Computed values

When the etch step (*N)2(*NH)SiF + HF(g) → (*N)2SiF2···*NH2 (HF adding across the Si-N back bond (to *NH); biaxially strained by -2%) on β-phase Si₃N₄ (0001) surface functionalized with NH₂ at 6.0 groups/nm² and NH at 6.0 groups/nm² (supercell cross-section 1.44 nm²) is calculated with HSE06-D3(BJ)//r2SCAN+rVV10 (remark: r2SCAN+rVV10 missed its lab check on barriers; a lower path may exist), the activation barrier (from the adsorbed state) is 1.57 eV.
When the etch step (*Ge)SiI3 + HF(g) → *GeH + SiI3F(g) (HF breaking the last Si-Ge back bond) on Ge(111), with one H on each top Ge atom (1.25 nm² cell) is calculated with HSE06-D3(BJ)//r2SCAN+rVV10 with a ωB97M-V cluster correction (remark: r2SCAN+rVV10 missed its lab check on barriers; a lower path may exist), the activation barrier (from the adsorbed state) is 2.19 eV, the transition-state energy (relative to the separated reactants) is 2.00 eV and the reverse barrier (from the adsorbed products) is 2.87 eV.
When the reaction O-VO(OiPr)2* + H2O + H2O → O-VO(OH)(OiPr)* + iPrOH + H2O (co-reactant's ligand exchange; following O-H* + VO(OiPr)3 → O-VO(OiPr)2* + iPrOH; the grafted V is bonded to one O of the surface) on OH-terminated α-cristobalite SiO₂(101), 4.9 single SiOH/nm² (periodic surface cell, 1.63 nm²) is calculated with r2SCAN+rVV10 (remark: this method missed its lab check on barriers; a higher saddle may lie on the way), the activation barrier (from the adsorbed state) is 0.77 eV, the transition-state energy (relative to the separated reactants) is -0.61 eV, the reverse barrier (from the adsorbed products) is 0.29 eV and the overall barrier (largest rise from any state to a later one, desorption included) is 1.79 eV.
We ran RPBE//r2SCAN+rVV10 on the reaction O-H* + InMe3 → O-InMe2* + CH4 (first ligand exchange) on hydroxylated m-ZrO₂(001) (7.5 bridging OH nm⁻²) (slab area 1.07 nm² per cell) (remark: r2SCAN+rVV10 missed its lab check on barriers) and found that its activation barrier (from the adsorbed state) is 0.41 eV, its transition-state energy (relative to the separated reactants) is 0.66 eV, its reverse barrier (from the adsorbed products) is 1.63 eV and its overall barrier (largest rise from any state to a later one, desorption included) is 0.66 eV.